| formula | symmetry | system | method | remark | result |
|---|---|---|---|---|---|
| trigonal ordered Mg0.2Zn0.8S | P3m1 | vacancy on the magnesium sublattice, crystallographic site 1a located at 0, 0, 0 | HSE | - | trap level Et − Ev (0/+2) 0.61 eV; trap depth Ec − Et (0/+2) 2.84 eV; trap level Et − Ev (−1/0) 0.99 eV; trap depth Ec − Et (−1/0) 2.46 eV; trap level Et − Ev (−2/−1) 1.17 eV; trap depth Ec − Et (−2/−1) 2.28 eV |
| trigonal AlGeO3 | P-31m | vacancy on the aluminum sublattice, at the allowed chemical potentials that minimize its formation energy | r2SCAN with HSE06 band edges | - | formation energy E_f of the defect with charge -2 for a Fermi level at the top of the valence band 11.56 eV; formation energy E_f of the defect with charge -3 for a Fermi level at the top of the valence band 14.52 eV |
| K3NdV2O8 | P21/m | (10-1) surface, ending in KO3 over KV, from the bulk band edges | r²SCAN | 4f levels left out | E_vac − E_CBM 1.84 eV |
| orthorhombic Cu2GeSe3 | - | Rh as a dilute alloying solute | r²SCAN | it replaces Ge | ΔH_sol at saturation 1.83 eV; relaxation volume ΔV_rel -6.9 Å³ per solute atom |